Relaxed structures from a DFT study of these cases:
- tricarbonyl(trimethylenemethane)ruthenium adsorbed on Cu(100), with half a layer of Cl in fourfold hollows (c(2×2))
- the reaction Ru(tmm)(CO)3 → Ru(tmm)(CO)2* + CO* (and then CO leaves to the gas; Ru(tmm)(CO)3 = tricarbonyl(trimethylenemethane)ruthenium) on Cu(100), with half a layer of Cl in fourfold hollows (c(2×2))
- the reaction Ru(tmm)(CO)3 → C7H5O3Ru* + H* (by C-H scission, on the surface's metal atoms; Ru(tmm)(CO)3 = tricarbonyl(trimethylenemethane)ruthenium) on Cu(100), with half a layer of Cl in fourfold hollows (c(2×2))

They can include metastable forms and reference structures, such as a clean host or a free molecule. Learned potentials proposed many of the starting structures, and made any amorphous part.

A slab (C7Cl8Cu64H6O3Ru), relaxed in r2SCAN+rVV10 with the first 32 atoms held:
89
Lattice="10.07 0 0 0 10.07 0 0 0 27.5" pbc="T T F"
Cu 1.259 1.259 6
Cu 3.776 1.259 6
Cu 6.294 1.259 6
Cu 8.811 1.259 6
Cu 1.259 3.776 6
Cu 3.776 3.776 6
Cu 6.294 3.776 6
Cu 8.811 3.776 6
Cu 1.259 6.294 6
Cu 3.776 6.294 6
Cu 6.294 6.294 6
Cu 8.811 6.294 6
Cu 1.259 8.811 6
Cu 3.776 8.811 6
Cu 6.294 8.811 6
Cu 8.811 8.811 6
Cu 0 0 7.78
Cu 2.518 0 7.78
Cu 5.035 0 7.78
Cu 7.552 0 7.78
Cu 0 2.518 7.78
Cu 2.518 2.518 7.78
Cu 5.035 2.518 7.78
Cu 7.552 2.518 7.78
Cu 0 5.035 7.78
Cu 2.518 5.035 7.78
Cu 5.035 5.035 7.78
Cu 7.552 5.035 7.78
Cu 0 7.552 7.78
Cu 2.518 7.552 7.78
Cu 5.035 7.552 7.78
Cu 7.552 7.552 7.78
Cu 1.26 1.258 9.581
Cu 3.776 1.258 9.573
Cu 6.292 1.258 9.581
Cu 8.811 1.26 9.57
Cu 1.26 3.776 9.571
Cu 3.776 3.776 9.581
Cu 6.293 3.776 9.571
Cu 8.811 3.776 9.579
Cu 1.261 6.294 9.579
Cu 3.776 6.294 9.573
Cu 6.292 6.294 9.579
Cu 8.811 6.294 9.569
Cu 1.26 8.812 9.571
Cu 3.776 8.81 9.581
Cu 6.292 8.812 9.571
Cu 8.811 8.812 9.577
Cu 0.002 0.002 11.36
Cu 7.551 0.002 11.36
Cu 0 2.517 11.363
Cu 2.517 2.517 11.365
Cu 5.035 2.517 11.365
Cu 7.553 2.517 11.363
Cu 0.002 5.036 11.36
Cu 2.518 5.034 11.365
Cu 5.035 5.034 11.365
Cu 7.551 5.036 11.36
Cu 0.002 7.552 11.359
Cu 2.518 7.553 11.368
Cu 5.034 7.553 11.368
Cu 7.55 7.552 11.359
Cu 2.518 10.069 11.367
Cu 5.035 10.069 11.367
Cl 1.257 1.262 13.024
Cl 6.297 1.261 13.024
Cl 3.777 3.772 13.021
Cl 8.811 3.791 13.012
Cl 1.259 6.287 13.012
Cl 6.294 6.288 13.012
Cl 3.777 8.814 13.012
Cl 8.812 8.807 12.993
H 7.892 2.042 15.405
H 9.73 2.045 15.392
O 1.101 8.713 15.445
O 6.471 8.708 15.466
C 8.815 1.834 15.932
C 0.203 9.14 16.013
C 7.372 9.136 16.028
Ru 8.826 9.925 16.988
C 8.825 1.903 17.359
H 0.907 1.669 17.482
H 6.675 1.66 17.512
C 7.623 1.458 17.994
C 10.037 1.463 17.977
C 8.838 8.684 18.442
H 0.004 1.382 19.056
H 7.602 1.377 19.074
O 8.843 7.972 19.338

A slab (C7Cl8Cu64H6O3Ru), relaxed in r2SCAN+rVV10 with the first 32 atoms held:
89
Lattice="10.07 0 0 0 10.07 0 0 0 27.5" pbc="T T F"
Cu 1.259 1.259 6
Cu 3.776 1.259 6
Cu 6.294 1.259 6
Cu 8.811 1.259 6
Cu 1.259 3.776 6
Cu 3.776 3.776 6
Cu 6.294 3.776 6
Cu 8.811 3.776 6
Cu 1.259 6.294 6
Cu 3.776 6.294 6
Cu 6.294 6.294 6
Cu 8.811 6.294 6
Cu 1.259 8.811 6
Cu 3.776 8.811 6
Cu 6.294 8.811 6
Cu 8.811 8.811 6
Cu 0 0 7.78
Cu 2.518 0 7.78
Cu 5.035 0 7.78
Cu 7.552 0 7.78
Cu 0 2.518 7.78
Cu 2.518 2.518 7.78
Cu 5.035 2.518 7.78
Cu 7.552 2.518 7.78
Cu 0 5.035 7.78
Cu 2.518 5.035 7.78
Cu 5.035 5.035 7.78
Cu 7.552 5.035 7.78
Cu 0 7.552 7.78
Cu 2.518 7.552 7.78
Cu 5.035 7.552 7.78
Cu 7.552 7.552 7.78
Cu 1.259 1.258 9.579
Cu 3.777 1.259 9.571
Cu 6.293 1.259 9.579
Cu 8.811 1.259 9.569
Cu 1.259 3.777 9.57
Cu 3.777 3.777 9.58
Cu 6.292 3.777 9.572
Cu 8.811 3.777 9.578
Cu 1.259 6.294 9.58
Cu 3.778 6.293 9.572
Cu 6.293 6.294 9.582
Cu 8.811 6.295 9.571
Cu 1.259 8.811 9.571
Cu 3.777 8.81 9.58
Cu 6.294 8.81 9.572
Cu 8.811 8.81 9.579
Cu 0.001 0.001 11.36
Cu 2.518 -0.001 11.363
Cu 7.553 0 11.361
Cu 0 2.518 11.36
Cu 2.517 2.517 11.362
Cu 5.035 2.517 11.367
Cu 7.551 2.518 11.359
Cu 0 5.037 11.36
Cu 2.518 5.035 11.363
Cu 5.036 5.035 11.369
Cu 7.55 5.037 11.362
Cu 0 7.552 11.366
Cu 2.518 7.552 11.364
Cu 5.036 7.551 11.368
Cu 7.553 7.551 11.369
Cu 5.035 10.069 11.363
Cl 6.299 1.249 13.012
Cl 1.26 1.258 13.018
Cl 3.765 3.774 13.012
Cl 8.803 3.783 13.004
Cl 1.266 6.288 13.014
Cl 6.297 6.291 13.029
Cl 3.776 8.81 13.018
Cl 8.815 8.825 13.009
H 9.421 1.93 15.504
H 0.632 3.247 15.496
O 5.964 3.398 15.504
O 9.146 6.658 15.489
C 9.91 2.739 16.033
C 6.906 3.681 16.09
C 8.887 5.712 16.079
Ru 8.484 4.129 17.071
C 9.953 2.705 17.461
H 8.281 1.33 17.603
H 1.209 4.417 17.586
C 8.792 2.153 18.087
C 0.404 3.885 18.078
C 7.594 4.999 18.522
H 8.71 2.198 19.166
H 0.361 3.973 19.156
O 7.087 5.501 19.416

A slab (C7Cl8Cu64H6O3Ru), relaxed in r2SCAN+rVV10 with the first 32 atoms held:
89
Lattice="10.07 0 0 0 10.07 0 0 0 27.5" pbc="T T F"
Cu 1.259 1.259 6
Cu 3.776 1.259 6
Cu 6.294 1.259 6
Cu 8.811 1.259 6
Cu 1.259 3.776 6
Cu 3.776 3.776 6
Cu 6.294 3.776 6
Cu 8.811 3.776 6
Cu 1.259 6.294 6
Cu 3.776 6.294 6
Cu 6.294 6.294 6
Cu 8.811 6.294 6
Cu 1.259 8.811 6
Cu 3.776 8.811 6
Cu 6.294 8.811 6
Cu 8.811 8.811 6
Cu 0 0 7.78
Cu 2.518 0 7.78
Cu 5.035 0 7.78
Cu 7.552 0 7.78
Cu 0 2.518 7.78
Cu 2.518 2.518 7.78
Cu 5.035 2.518 7.78
Cu 7.552 2.518 7.78
Cu 0 5.035 7.78
Cu 2.518 5.035 7.78
Cu 5.035 5.035 7.78
Cu 7.552 5.035 7.78
Cu 0 7.552 7.78
Cu 2.518 7.552 7.78
Cu 5.035 7.552 7.78
Cu 7.552 7.552 7.78
Cu 1.258 1.259 9.579
Cu 3.777 1.259 9.569
Cu 6.294 1.26 9.58
Cu 8.811 1.259 9.571
Cu 1.257 3.777 9.57
Cu 3.777 3.778 9.578
Cu 6.294 3.777 9.572
Cu 8.811 3.777 9.581
Cu 1.259 6.293 9.58
Cu 3.777 6.294 9.572
Cu 6.294 6.293 9.581
Cu 8.811 6.293 9.572
Cu 1.259 8.811 9.571
Cu 3.776 8.81 9.58
Cu 6.294 8.811 9.57
Cu 8.811 8.81 9.58
Cu 5.035 -0.001 11.36
Cu 7.554 0 11.362
Cu 10.069 -0.001 11.364
Cu 2.517 2.518 11.358
Cu 5.035 2.521 11.361
Cu 7.554 2.519 11.364
Cu 10.069 2.517 11.364
Cu -0.001 5.035 11.366
Cu 2.516 5.036 11.363
Cu 5.035 5.035 11.368
Cu 7.552 5.033 11.369
Cu 0 7.552 11.363
Cu 2.518 7.553 11.365
Cu 5.035 7.553 11.365
Cu 7.552 7.552 11.364
Cu 2.519 10.068 11.36
Cl 1.274 1.252 13.009
Cl 6.286 1.26 13.013
Cl 3.76 3.776 13.004
Cl 8.819 3.775 13.023
Cl 1.257 6.298 13.016
Cl 6.295 6.298 13.011
Cl 3.782 8.813 13.02
Cl 8.808 8.804 13.017
H 8.729 1.199 14.707
O 6.106 3.794 15.313
H 6.702 0.049 15.522
C 9.122 1.165 15.716
H 0.091 1.446 15.831
C 6.719 3.153 16.039
C 7.137 0.049 16.514
C 8.546 0.247 16.65
Ru 7.761 2.086 17.231
H 6.619 9.532 17.262
C 8.937 3.494 17.767
C 9.012 0.384 17.993
O 9.677 4.311 18.074
H 10.049 0.649 18.162
C 6.567 2.19 18.723
H 8.535 9.874 18.773
O 5.851 2.209 19.615

A slab (C7Cl8Cu64H6O3Ru), relaxed in r2SCAN+rVV10 with the first 32 atoms held:
89
Lattice="10.07 0 0 0 10.07 0 0 0 27.5" pbc="T T F"
Cu 1.259 1.259 6
Cu 3.776 1.259 6
Cu 6.294 1.259 6
Cu 8.811 1.259 6
Cu 1.259 3.776 6
Cu 3.776 3.776 6
Cu 6.294 3.776 6
Cu 8.811 3.776 6
Cu 1.259 6.294 6
Cu 3.776 6.294 6
Cu 6.294 6.294 6
Cu 8.811 6.294 6
Cu 1.259 8.811 6
Cu 3.776 8.811 6
Cu 6.294 8.811 6
Cu 8.811 8.811 6
Cu 0 0 7.78
Cu 2.518 0 7.78
Cu 5.035 0 7.78
Cu 7.552 0 7.78
Cu 0 2.518 7.78
Cu 2.518 2.518 7.78
Cu 5.035 2.518 7.78
Cu 7.552 2.518 7.78
Cu 0 5.035 7.78
Cu 2.518 5.035 7.78
Cu 5.035 5.035 7.78
Cu 7.552 5.035 7.78
Cu 0 7.552 7.78
Cu 2.518 7.552 7.78
Cu 5.035 7.552 7.78
Cu 7.552 7.552 7.78
Cu 1.26 1.26 9.578
Cu 3.777 1.259 9.572
Cu 6.293 1.26 9.581
Cu 8.81 1.259 9.57
Cu 1.259 3.777 9.571
Cu 3.776 3.776 9.58
Cu 6.293 3.775 9.572
Cu 8.811 3.776 9.58
Cu 1.259 6.292 9.58
Cu 3.777 6.294 9.571
Cu 6.294 6.293 9.58
Cu 8.811 6.293 9.571
Cu 1.26 8.811 9.569
Cu 3.777 8.812 9.58
Cu 6.293 8.811 9.572
Cu 8.81 8.811 9.578
Cu 0 0 11.357
Cu 2.518 0.003 11.362
Cu 5.036 0.001 11.366
Cu 7.551 0 11.364
Cu 2.518 2.518 11.367
Cu 5.034 2.516 11.369
Cu 7.552 2.517 11.366
Cu 10.068 2.519 11.362
Cu 0.001 5.035 11.365
Cu 2.518 5.035 11.364
Cu 5.035 5.034 11.364
Cu 7.553 5.035 11.364
Cu 0.001 7.55 11.359
Cu 2.517 7.552 11.36
Cu 5.036 7.552 11.363
Cu 7.551 7.552 11.364
Cl 1.242 1.259 13.003
Cl 6.302 1.258 13.022
Cl 3.778 3.784 13.01
Cl 8.809 3.78 13.016
Cl 1.263 6.295 13.019
Cl 6.291 6.287 13.018
Cl 3.768 8.811 13.017
Cl 8.828 8.805 13.008
H 6.17 8.74 14.703
O 3.594 1.326 15.293
H 4.148 7.683 15.643
C 6.599 8.743 15.697
H 7.648 9.003 15.763
C 4.239 0.719 16.02
C 4.619 7.715 16.618
C 6.037 7.883 16.693
Ru 5.317 9.766 17.217
H 4.116 7.175 17.41
C 6.546 1.101 17.629
O 7.314 1.919 17.854
C 6.558 8.07 18.01
H 7.606 8.315 18.126
H 6.098 7.54 18.835
C 4.19 9.972 18.75
O 3.522 10.053 19.675

A slab (C7Cl8Cu64H6O3Ru), relaxed in r2SCAN+rVV10 with the first 32 atoms held:
89
Lattice="10.07 0 0 0 10.07 0 0 0 27.5" pbc="T T F"
Cu 1.259 1.259 6
Cu 3.776 1.259 6
Cu 6.294 1.259 6
Cu 8.811 1.259 6
Cu 1.259 3.776 6
Cu 3.776 3.776 6
Cu 6.294 3.776 6
Cu 8.811 3.776 6
Cu 1.259 6.294 6
Cu 3.776 6.294 6
Cu 6.294 6.294 6
Cu 8.811 6.294 6
Cu 1.259 8.811 6
Cu 3.776 8.811 6
Cu 6.294 8.811 6
Cu 8.811 8.811 6
Cu 0 0 7.78
Cu 2.518 0 7.78
Cu 5.035 0 7.78
Cu 7.552 0 7.78
Cu 0 2.518 7.78
Cu 2.518 2.518 7.78
Cu 5.035 2.518 7.78
Cu 7.552 2.518 7.78
Cu 0 5.035 7.78
Cu 2.518 5.035 7.78
Cu 5.035 5.035 7.78
Cu 7.552 5.035 7.78
Cu 0 7.552 7.78
Cu 2.518 7.552 7.78
Cu 5.035 7.552 7.78
Cu 7.552 7.552 7.78
Cu 1.26 1.259 9.579
Cu 3.774 1.259 9.571
Cu 6.293 1.259 9.577
Cu 8.811 1.259 9.569
Cu 1.26 3.776 9.571
Cu 3.776 3.777 9.582
Cu 6.293 3.778 9.572
Cu 8.811 3.777 9.579
Cu 1.26 6.293 9.581
Cu 3.777 6.292 9.573
Cu 6.293 6.293 9.581
Cu 8.811 6.293 9.572
Cu 1.26 8.811 9.571
Cu 3.775 8.81 9.58
Cu 6.293 8.81 9.57
Cu 8.811 8.81 9.579
Cu 2.517 -0.001 11.366
Cu -0.001 2.517 11.36
Cu 2.518 2.517 11.367
Cu 5.033 2.52 11.361
Cu 7.552 2.519 11.359
Cu 0.001 5.035 11.364
Cu 2.519 5.034 11.368
Cu 5.035 5.034 11.371
Cu 7.552 5.035 11.367
Cu 0.001 7.551 11.363
Cu 2.518 7.552 11.365
Cu 5.035 7.552 11.365
Cu 7.552 7.552 11.363
Cu 5.032 10.069 11.358
Cu 7.552 10.069 11.358
Cu 10.068 10.068 11.359
Cl 1.241 1.256 13.006
Cl 6.287 1.263 13.001
Cl 3.774 3.767 13.028
Cl 8.82 3.774 13.012
Cl 1.262 6.295 13.018
Cl 6.293 6.301 13.016
Cl 3.783 8.807 13.017
Cl 8.811 8.807 13.018
O 6.542 3.894 15.43
H 7.902 0.399 15.465
H 6.544 9.231 15.508
O 3.174 0.794 15.616
C 6.247 2.976 16.047
C 7.092 10.013 16.021
C 4.152 1.051 16.153
Ru 5.782 1.432 17.075
C 7.165 9.99 17.448
H 8.601 1.545 17.521
H 5.414 8.726 17.646
C 7.775 1.072 18.037
C 5.987 9.521 18.108
C 4.991 2.381 18.533
H 7.766 1.173 19.115
H 5.933 9.584 19.187
O 4.539 2.925 19.433

A slab (C7Cl8Cu64H6O3Ru), relaxed in r2SCAN+rVV10 with the first 32 atoms held:
89
Lattice="10.07 0 0 0 10.07 0 0 0 27.5" pbc="T T F"
Cu 1.259 1.259 6
Cu 3.776 1.259 6
Cu 6.294 1.259 6
Cu 8.811 1.259 6
Cu 1.259 3.776 6
Cu 3.776 3.776 6
Cu 6.294 3.776 6
Cu 8.811 3.776 6
Cu 1.259 6.294 6
Cu 3.776 6.294 6
Cu 6.294 6.294 6
Cu 8.811 6.294 6
Cu 1.259 8.811 6
Cu 3.776 8.811 6
Cu 6.294 8.811 6
Cu 8.811 8.811 6
Cu 0 0 7.78
Cu 2.518 0 7.78
Cu 5.035 0 7.78
Cu 7.552 0 7.78
Cu 0 2.518 7.78
Cu 2.518 2.518 7.78
Cu 5.035 2.518 7.78
Cu 7.552 2.518 7.78
Cu 0 5.035 7.78
Cu 2.518 5.035 7.78
Cu 5.035 5.035 7.78
Cu 7.552 5.035 7.78
Cu 0 7.552 7.78
Cu 2.518 7.552 7.78
Cu 5.035 7.552 7.78
Cu 7.552 7.552 7.78
Cu 1.259 1.258 9.579
Cu 3.776 1.258 9.571
Cu 6.294 1.258 9.58
Cu 8.811 1.258 9.57
Cu 1.259 3.776 9.572
Cu 3.776 3.776 9.579
Cu 6.294 3.776 9.57
Cu 8.812 3.777 9.58
Cu 1.258 6.295 9.581
Cu 3.775 6.294 9.571
Cu 6.294 6.295 9.578
Cu 8.812 6.295 9.572
Cu 1.258 8.81 9.572
Cu 3.776 8.811 9.58
Cu 6.294 8.811 9.572
Cu 8.811 8.811 9.58
Cu 0 -0.001 11.363
Cu 2.518 -0.001 11.363
Cu 5.035 0 11.365
Cu 7.553 0 11.364
Cu 0.001 2.517 11.362
Cu 2.516 2.516 11.364
Cu 5.036 2.515 11.36
Cu 7.552 2.516 11.36
Cu 0.002 5.036 11.365
Cu 2.517 5.034 11.365
Cu 5.035 5.035 11.358
Cu 7.553 5.038 11.361
Cu -0.001 7.551 11.368
Cu 2.516 7.552 11.366
Cu 5.033 7.553 11.363
Cu 7.553 7.553 11.367
Cl 1.255 1.251 13.018
Cl 6.299 1.258 13.02
Cl 3.791 3.768 13.01
Cl 8.803 3.776 13.013
Cl 1.267 6.291 13.022
Cl 6.277 6.293 13.003
Cl 3.773 8.814 13.017
Cl 8.813 8.815 13.011
H 1.183 3.713 14.713
O 8.626 6.315 15.296
H 9.225 2.566 15.526
C 1.572 3.687 15.723
H 2.61 3.97 15.841
C 9.235 5.676 16.026
C 9.655 2.572 16.519
C 0.993 2.774 16.66
Ru 0.202 4.614 17.228
H 9.136 1.987 17.269
C 1.378 6.021 17.766
C 1.453 2.921 18.005
O 2.119 6.837 18.072
H 2.489 3.188 18.176
C 9.066 4.721 18.709
H 0.973 2.347 18.787
O 8.347 4.74 19.599

A slab (C7Cl8Cu64H6O3Ru), relaxed in r2SCAN+rVV10 with the first 32 atoms held:
89
Lattice="10.07 0 0 0 10.07 0 0 0 27.5" pbc="T T F"
Cu 1.259 1.259 6
Cu 3.776 1.259 6
Cu 6.294 1.259 6
Cu 8.811 1.259 6
Cu 1.259 3.776 6
Cu 3.776 3.776 6
Cu 6.294 3.776 6
Cu 8.811 3.776 6
Cu 1.259 6.294 6
Cu 3.776 6.294 6
Cu 6.294 6.294 6
Cu 8.811 6.294 6
Cu 1.259 8.811 6
Cu 3.776 8.811 6
Cu 6.294 8.811 6
Cu 8.811 8.811 6
Cu 0 0 7.78
Cu 2.518 0 7.78
Cu 5.035 0 7.78
Cu 7.552 0 7.78
Cu 0 2.518 7.78
Cu 2.518 2.518 7.78
Cu 5.035 2.518 7.78
Cu 7.552 2.518 7.78
Cu 0 5.035 7.78
Cu 2.518 5.035 7.78
Cu 5.035 5.035 7.78
Cu 7.552 5.035 7.78
Cu 0 7.552 7.78
Cu 2.518 7.552 7.78
Cu 5.035 7.552 7.78
Cu 7.552 7.552 7.78
Cu 1.259 1.259 9.571
Cu 3.785 1.264 9.576
Cu 6.292 1.266 9.598
Cu 8.816 1.265 9.565
Cu 1.261 3.789 9.583
Cu 3.777 3.785 9.569
Cu 6.283 3.786 9.557
Cu 8.803 3.794 9.589
Cu 1.264 6.294 9.591
Cu 3.782 6.279 9.559
Cu 6.287 6.285 9.556
Cu 8.808 6.288 9.582
Cu 1.26 8.812 9.57
Cu 3.778 8.79 9.58
Cu 6.288 8.807 9.572
Cu 8.816 8.8 9.569
Cu 0.007 0.009 11.348
Cu 2.516 0.004 11.35
Cu 7.567 -0.001 11.333
Cu 2.528 2.53 11.336
Cu 7.565 2.519 11.338
Cu 5.047 2.58 11.343
Cu 5.028 7.466 11.344
Cu 7.555 7.557 11.343
Cu 5.032 10.052 11.341
Cu 0.003 2.522 11.359
Cu 2.576 5.046 11.355
Cu 7.462 5.033 11.359
Cu 10.058 5.038 11.377
Cu 0 7.563 11.37
Cu 2.516 7.558 11.36
Cl 6.327 6.358 12.932
Cl 1.318 1.314 13.036
Cl 3.954 3.918 12.969
Cl 1.253 6.265 13.036
Cl 3.767 8.826 13.019
Cl 8.833 8.894 13.033
Cl 6.213 1.26 13.131
Cl 8.76 3.735 13.057
H 3.6 1.286 14.981
H 1.739 2.907 15.046
Cu 6.126 2.208 15.267
Ru 4.318 4.064 15.465
C 3.812 5.872 15.612
C 6.131 4.584 15.651
C 4.082 1.796 15.811
O 3.517 6.963 15.792
C 7.811 1.927 15.905
C 2.203 3.365 15.91
O 7.145 5.043 15.953
O 8.873 1.755 16.254
H 4.715 1.131 16.42
H 1.63 4.119 16.434
C 3.251 2.702 16.588
C 3.977 3.51 17.534
H 4.84 3.082 18.029
H 3.432 4.251 18.106

A slab (Cl8Cu64), relaxed in r2SCAN+rVV10 with the first 32 atoms held:
72
Lattice="10.07 0 0 0 10.07 0 0 0 27.5" pbc="T T F"
Cu 1.259 1.259 6
Cu 3.776 1.259 6
Cu 6.294 1.259 6
Cu 8.811 1.259 6
Cu 1.259 3.776 6
Cu 3.776 3.776 6
Cu 6.294 3.776 6
Cu 8.811 3.776 6
Cu 1.259 6.294 6
Cu 3.776 6.294 6
Cu 6.294 6.294 6
Cu 8.811 6.294 6
Cu 1.259 8.811 6
Cu 3.776 8.811 6
Cu 6.294 8.811 6
Cu 8.811 8.811 6
Cu 0 0 7.78
Cu 2.518 0 7.78
Cu 5.035 0 7.78
Cu 7.552 0 7.78
Cu 0 2.518 7.78
Cu 2.518 2.518 7.78
Cu 5.035 2.518 7.78
Cu 7.552 2.518 7.78
Cu 0 5.035 7.78
Cu 2.518 5.035 7.78
Cu 5.035 5.035 7.78
Cu 7.552 5.035 7.78
Cu 0 7.552 7.78
Cu 2.518 7.552 7.78
Cu 5.035 7.552 7.78
Cu 7.552 7.552 7.78
Cu 3.783 1.232 9.546
Cu 3.793 3.751 9.546
Cu 1.274 1.266 9.583
Cu 6.275 1.277 9.556
Cu 8.812 1.303 9.577
Cu 1.265 3.78 9.573
Cu 6.297 3.757 9.551
Cu 8.831 3.779 9.594
Cu 1.251 6.304 9.587
Cu 3.771 6.27 9.571
Cu 6.29 6.284 9.589
Cu 8.832 6.326 9.588
Cu 1.263 8.8 9.567
Cu 3.758 8.814 9.594
Cu 6.276 8.813 9.571
Cu 8.79 8.815 9.583
Cu 9.989 0.083 11.26
Cu 2.701 2.464 11.274
Cu 2.547 4.94 11.343
Cu 5.016 4.945 11.312
Cu 7.514 5.057 11.306
Cu 5.07 7.515 11.327
Cu 7.528 10.058 11.314
Cu 4.979 0.091 11.356
Cu 7.537 2.519 11.363
Cu 0.081 2.551 11.439
Cu 10.042 5.106 11.379
Cu 2.545 7.483 11.38
Cu 0.002 7.637 11.44
Cu 7.562 7.554 11.369
Cu 2.446 10.037 11.435
Cl 6.369 1.176 12.894
Cl 8.608 3.928 13.012
Cl 1.406 6.049 13.001
Cl 3.937 8.684 12.998
Cl 0.582 9.273 13.143
Cl 1.687 2.446 13.198
Cu 6.216 6.179 13.189
Cl 4.757 4.63 13.527
Cl 7.664 7.691 13.637

A slab (C7Cl8Cu64H6O3Ru), relaxed in r2SCAN+rVV10 with the first 32 atoms held:
89
Lattice="10.07 0 0 0 10.07 0 0 0 27.5" pbc="T T F"
Cu 1.259 1.259 6
Cu 3.776 1.259 6
Cu 6.294 1.259 6
Cu 8.811 1.259 6
Cu 1.259 3.776 6
Cu 3.776 3.776 6
Cu 6.294 3.776 6
Cu 8.811 3.776 6
Cu 1.259 6.294 6
Cu 3.776 6.294 6
Cu 6.294 6.294 6
Cu 8.811 6.294 6
Cu 1.259 8.811 6
Cu 3.776 8.811 6
Cu 6.294 8.811 6
Cu 8.811 8.811 6
Cu 0 0 7.78
Cu 2.518 0 7.78
Cu 5.035 0 7.78
Cu 7.552 0 7.78
Cu 0 2.518 7.78
Cu 2.518 2.518 7.78
Cu 5.035 2.518 7.78
Cu 7.552 2.518 7.78
Cu 0 5.035 7.78
Cu 2.518 5.035 7.78
Cu 5.035 5.035 7.78
Cu 7.552 5.035 7.78
Cu 0 7.552 7.78
Cu 2.518 7.552 7.78
Cu 5.035 7.552 7.78
Cu 7.552 7.552 7.78
Cu 6.295 1.238 9.554
Cu 1.275 1.266 9.589
Cu 3.79 1.274 9.555
Cu 8.818 1.263 9.578
Cu 1.262 3.769 9.584
Cu 3.753 3.774 9.561
Cu 6.276 3.76 9.561
Cu 8.825 3.767 9.575
Cu 1.248 6.301 9.566
Cu 3.782 6.296 9.576
Cu 6.284 6.307 9.576
Cu 8.802 6.287 9.575
Cu 1.261 8.815 9.567
Cu 3.783 8.824 9.585
Cu 6.289 8.81 9.583
Cu 8.815 8.806 9.574
Cu 5.036 0.071 11.346
H 6.29 3.776 11.278
Cu 2.506 5.048 11.326
Cu 7.558 10.064 11.345
Cu 0.006 0.001 11.363
Cu 2.525 0.005 11.352
Cu 0.006 2.516 11.372
Cu 2.613 2.528 11.362
Cu 7.507 2.489 11.366
Cu 4.987 4.969 11.369
Cu 7.54 5.028 11.378
Cu 10.046 5.039 11.365
Cu 0.004 7.55 11.36
Cu 5.031 7.542 11.373
Cu 7.563 7.535 11.366
Cu 2.518 7.558 11.36
Cl 6.252 1.246 12.963
Cl 1.308 1.279 13.004
Cl 8.866 3.757 13.035
Cl 1.287 6.259 13.003
Cl 6.29 6.357 13.043
Cl 3.768 8.823 13.005
Cl 8.834 8.822 13.016
Cl 3.834 3.739 13.114
Cu 5.564 3.206 14.407
H 7.506 5.324 15.192
O 3.756 6.13 15.436
C 6.679 2.816 15.829
C 4.445 5.414 16.003
H 6.596 1.801 16.223
C 7.57 5.059 16.239
C 7.528 3.677 16.601
H 8.116 5.747 16.873
Ru 5.624 4.382 17.119
C 4.307 3.184 17.834
C 7.482 3.431 18.01
O 3.543 2.446 18.256
H 7.315 2.421 18.361
C 5.574 5.656 18.529
H 8.02 4.091 18.681
O 5.59 6.391 19.405

A slab (C6Cl8Cu64H6O2Ru), relaxed in r2SCAN+rVV10 with the first 32 atoms held:
87
Lattice="10.07 0 0 0 10.07 0 0 0 27.5" pbc="T T F"
Cu 1.259 1.259 6
Cu 3.776 1.259 6
Cu 6.294 1.259 6
Cu 8.811 1.259 6
Cu 1.259 3.776 6
Cu 3.776 3.776 6
Cu 6.294 3.776 6
Cu 8.811 3.776 6
Cu 1.259 6.294 6
Cu 3.776 6.294 6
Cu 6.294 6.294 6
Cu 8.811 6.294 6
Cu 1.259 8.811 6
Cu 3.776 8.811 6
Cu 6.294 8.811 6
Cu 8.811 8.811 6
Cu 0 0 7.78
Cu 2.518 0 7.78
Cu 5.035 0 7.78
Cu 7.552 0 7.78
Cu 0 2.518 7.78
Cu 2.518 2.518 7.78
Cu 5.035 2.518 7.78
Cu 7.552 2.518 7.78
Cu 0 5.035 7.78
Cu 2.518 5.035 7.78
Cu 5.035 5.035 7.78
Cu 7.552 5.035 7.78
Cu 0 7.552 7.78
Cu 2.518 7.552 7.78
Cu 5.035 7.552 7.78
Cu 7.552 7.552 7.78
Cu 1.268 1.26 9.569
Cu 3.794 1.259 9.579
Cu 6.297 1.262 9.608
Cu 8.818 1.26 9.56
Cu 1.257 3.788 9.576
Cu 3.776 3.787 9.561
Cu 6.28 3.786 9.553
Cu 8.803 3.799 9.577
Cu 1.254 6.295 9.588
Cu 3.78 6.285 9.562
Cu 6.283 6.288 9.56
Cu 8.798 6.288 9.583
Cu 1.265 8.812 9.569
Cu 3.788 8.794 9.596
Cu 6.285 8.805 9.58
Cu 8.817 8.794 9.567
Cu 0.012 0.004 11.341
Cu 7.573 0 11.328
Cu 0.003 2.52 11.344
Cu 2.535 2.531 11.33
Cu 7.565 2.517 11.323
Cu 5.07 2.568 11.335
Cu 2.548 5.058 11.337
Cu 2.533 0.003 11.352
Cu 7.441 5.029 11.361
Cu 10.039 5.036 11.374
Cu 5.022 7.465 11.362
Cu 7.542 7.547 11.358
Cu 2.511 7.562 11.364
Cu 10.064 7.56 11.368
Cu 5.061 10.066 11.384
Cl 3.878 3.883 12.914
Cl 1.29 1.301 13.005
Cl 8.76 3.722 13.008
Cl 1.247 6.27 13.031
Cl 6.295 6.321 12.95
Cl 8.813 8.872 13.013
Cl 3.744 8.844 13.063
Cl 6.192 1.18 13.313
Cu 4.538 1.426 14.717
H 1.192 3.051 15.028
Ru 3.968 3.805 15.42
H 2.389 0.873 15.486
C 5.854 3.841 15.581
C 3.822 5.647 15.635
C 1.75 3.492 15.844
O 6.974 3.88 15.823
O 3.75 6.779 15.804
C 3.131 1.432 16.059
H 1.333 4.39 16.283
C 2.635 2.697 16.603
H 3.645 0.819 16.805
C 3.511 3.404 17.493
H 4.267 2.841 18.027
H 3.134 4.278 18.011
